When NaInS2 (Pna21) is calculated with r2SCAN, the net magnetic moment is 0.0 μB per atom.
When an orthorhombic MoPt2(110) slab (Immm, No. 71) (slab: large) is calculated with learned potential, on a structure that it relaxed and DFT didn't, the adsorption energy of H by a learned potential, on a structure that it relaxed and DFT didn't is -0.55 eV, the adsorption energy of CH3 by a learned potential, on a structure that it relaxed and DFT didn't is 0.28 eV and the adsorption energy of H less that of CH3 by a learned potential, on a structure that it relaxed and DFT didn't is -0.84 eV.
When orthorhombic CsNdZnTe3 (Cmcm, No. 63) is calculated with HSE06 (remark: 4f levels left out), the theoretical least direct gap is 2.10 eV and the theoretical band gap with spin-orbit coupling is 1.87 eV.
We ran r2SCAN+rVV10 on V(Te)[0] in tetragonal AgHg2InTe4 (I-42m, No. 121) (in the tellurium-rich limit) and found that its formation energy is 1.7 eV.
We ran r2SCAN+U+rVV10 on inverse trirutile Cr2TeO6 and found that its theoretical band gap is 2.2 eV.
We ran r2SCAN+rVV10 on the (20-21) surface of ZrTi2 (P6/mmm) and found that its work function is 3.3 eV.
When Hf3Al4C6 (R-3m) is calculated with r2SCAN, the net magnetic moment is 0.0 μB per atom.
When orthorhombic Sm2PdO4 (Cmce, No. 64) is calculated with r2SCAN, the energy of the cheapest swap of two unlike atoms is 1.69 eV.
We ran rev-vdW-DF2 on monoclinic Ga7BSe20 (Cm, No. 8) and found that its net magnetic moment is 0.0 μB per atom.
When Zr15GaSi16 (C2) is calculated with r2SCAN, the formation energy is -0.9 eV per atom.
We ran HSE06 on tetragonal LaInO (P4/nmm, No. 129) and found that its net magnetic moment is 0.0 μB per atom.
We ran an optimally tuned hybrid (PBE-based, with a spin-orbit correction) on alpha-gallium sesquioxide and found that its theoretical excess of the least direct gap over the band gap, by the optimally tuned hybrid is 0.24 eV.
When Ba3(AsO4)2 (R-3m) is calculated with r2SCAN, averaged at 300 K, over all directions, the mean hole mass is 3.88 mₑ.
When cubic Sn6GeO8 (F-43m, No. 216) is calculated with r2SCAN+rVV10, the net magnetic moment is 0.0 μB per atom.
We ran r2SCAN on orthorhombic BiMg2VO6 (Cmcm, No. 63) and found that its depth of the self-trapped hole's level is 1.94 eV and its hole self-trapping energy is 0.392 eV.
We ran r2SCAN on orthorhombic Sc2Co3Ge5 (Cmc21, No. 36) and found that its logarithmic mean energy of the phonons that couple in r2SCAN is 15.9 meV, its London penetration depth without defects in r2SCAN is 76 nm, its coherence length without defects in r2SCAN is 641 nm and its product of λ and the phonons' mean square energy in r2SCAN is 164 meV².
When a hexagonal Sr3Mg16(10-11) slab (P63/mmc, No. 194) is calculated with r2SCAN (remark: on the first side of (10−11), next to Mg and Sr), the energy of H2's fragments side by side in r2SCAN is -1.05 eV.
We ran r2SCAN+rVV10 on a rhombohedral Na2TiTeO6(0001) slab (R3, No. 146) and found that its surface energy is 0.5 J/m².
We ran r2SCAN on the (201) surface of Pd5Al2Si (Pbam) and found that its surface energy is 1.4 J/m².
When tetragonal KBaMg2Si2 (P4mm, No. 99) is calculated with r2SCAN, the shear modulus is 19 GPa and the Young's modulus is 47 GPa.
We ran HSE06+D3 on stannite-type Cu2CdSiTe4 and found that its formation energy is -0.2 eV per atom.
We ran HSE06 (on a learned potential's structures, which DFT didn't relax again where its forces were small, with any size correction from that potential's own relaxations, and in HSE06's lattice) on NaCa2GeO4F (Pnma) (ion: H, by: interstitial, directions: 1) and found that its migration barrier for interstitial H along the easiest path, by HSE06 is 0.48 eV.
When Ag24OS7F8 (R3) is calculated with r2SCAN, without spin-orbit coupling, averaged at 300 K, over all directions, the mean hole mass is 2.03 mₑ.
When tetragonal YBi2Cu2O4Se2 (I4/mmm, No. 139) is calculated with r2SCAN+rVV10, the net magnetic moment is 0.0 μB per atom.